LaYO₃ (lanthanum yttrium oxide) [P3m1] by DFT (PBE) → formation energy from the elements -3.47 eV atom⁻¹
CaSnZr₂O₆ (calcium tin zirconium oxide) [P4/mmm] by SevenNet-l3i5 (machine-learned potential) → formation energy from the elements -2.66 eV atom⁻¹
CaPd2Cd [Fm-3m] by AM05 → formation energy from the elements -0.51 eV atom⁻¹
C₂SiTa [P3m1] by DFT (PBEsol) → formation energy from the elements 0.37 eV atom⁻¹